Simulation summary

HfBeSi [P63/mmc], DFT-r2SCAN optimised crystal structure / HSE06 hybrid DFT / resistivity–mean free path product for transport along a, constant-λ approximation: 44.0 ×10⁻¹⁶ Ω m² / ρλ along the c axis at constant λ: 42.3 ×10⁻¹⁶ Ω m² / ρ×λ figure of merit (constant mean free path, from the isotropic average of the conductivity tensor): 43.4 ×10⁻¹⁶ Ω m²